Within r2SCAN, V5Fe3 (P4/mmm) is found to have a shortest V–Fe bond length of 2.54 Å. Within r2SCAN, Ag2Au3Sn2 (P-1) is found to have a L* value of 85, a color coordinate a* of 0.00, a colour coordinate b* of 1 and a CIELAB chroma C* of 1. Within r2SCAN, Sr2Ir2Zn3 (C2/m) is found to have a ρ × λ (worst axis) of 32.7 ×10⁻¹⁶ Ω m². Ni15Zn4Ge (P4/mmm) was studied in r2SCAN, where its germanium electric field gradient (Vzz) equals -0.15 ×10²¹ V/m², its quadrupole asymmetry parameter for germanium equals 0.00, its magnitude of the Ge quadrupole coupling constant equals 0.690 MHz and its highest Ge NQR frequency equals 0.115 MHz. Ti2Br3Cl3 (Pm) was studied in r2SCAN+U+rVV10, where its 3d orbital population per Ti atom (occupied states) equals 2.5, its occupied Ti 3d band centre relative to the VBM equals -2.59 eV, its 4p orbital population per Br atom (occupied states) equals 5.3, its occupied Br 4p band centre relative to the VBM equals -2.63 eV, its 3p orbital population per Cl atom (occupied states) equals 5.4 and its occupied Cl 3p band centre relative to the VBM equals -3.43 eV. Sr2AuGe3 (Fmmm) was studied in r2SCAN, where its mean ε2 over 800–2500 nm (interband only, no Drude term) equals 20. Cu6SnO8 (Fm-3m) was studied in r2SCAN, where its conduction-band density-of-states effective mass equals 3.1 m0, its effective density of states in the conduction band at 300 K equals 1.3e+20 per cm³, its CB1–CB2 separation within the CBM spin channel equals 0.32 eV, its hole effective mass mp* equals 2.0 m0, its valence band DOS mass equals 2.7 m0 and its valence band effective density of states Nv at 300 K equals 1.1e+20 per cm³. Within r2SCAN, Ca2NbWN5 (Cmc21) is found to have a computed band-gap energy of 2.1 eV. Within HSE06, LiNiPaO4 (Imma) is found to have a computed band-gap energy of 4.6 eV. Within r2SCAN, Na3Ca3AlP4 (P63mc) is found to have a splitting of the top two valence bands of 0.19 eV. Sc4PdGe3 (Pmm2) was studied in r2SCAN, where its interband imaginary permittivity ε″ at 3 eV equals 12 and its interband imaginary permittivity ε″ at 5 eV equals 9.7. Ba2Zn2In (C2/m) was studied in r2SCAN, where its ΔHf equals -0.3 eV/atom. C6H6CdCl2N4 (P21/c) was studied in r2SCAN+rVV10, where its CBM effective mass equals 28.00 m0. FeCoNiGa (F-43m) was studied in r2SCAN, where its interband imaginary permittivity ε″ at 3 eV equals 11 and its interband imaginary permittivity ε″ at 5 eV equals 6.6. Within r2SCAN, Mg5Pd (P-62m) is found to have a ρ × λ (worst axis) of 11.0 ×10⁻¹⁶ Ω m². Within r2SCAN, CeAu3Al7 (R-3c) is found to have an incompressibility of 107 GPa.